Computed values

| crystal | space group | case | method | remark | result |
|---|---|---|---|---|---|
| Si | Fd-3m | C_i at the core of the undissociated screw dislocation, Burgers vector 1/2⟨110⟩, line along ⟨110⟩, core structure: glide set, reconstructed with a double period, one defect per 15.4 Å of line | dielectric-dependent r²SCAN hybrid on r²SCAN geometries | the same calculation in r2SCAN missed its lab check | defect–dislocation binding energy for q = 0, positive for attraction 2.17 eV |
| GaAs | F-43m | Ga substituting for As at the As core of a 90° Shockley partial, Burgers vector 1/6⟨112⟩, line along ⟨110⟩, glide plane (111), core structure: glide set, with the double-period reconstruction, one defect per 16.0 Å of line | dielectric-dependent r²SCAN hybrid on r²SCAN geometries | the same calculation in r2SCAN missed its lab check in Si; includes the potential of a charged line, which depends on the cell | defect–dislocation interaction energy at E_F = E_g/2 above the VBM, attraction counted as positive, charge -2 at the core and -1 in bulk 1.92 eV |
| SiC | P6_3mc | Ga_Si at the Si core of the basal-plane 90° Shockley partial dislocation, 4H polytype, Burgers vector 1/3⟨1-100⟩, line along ⟨11-20⟩, glide plane (0001), core structure: glide set, with the double-period reconstruction, one defect per 12.3 Å of line | DFT-r2SCAN | this method missed its lab check in Si | defect–dislocation binding energy for q = -1, positive for attraction 0.54 eV; defect–dislocation binding energy for q = 0, positive for attraction 1.37 eV |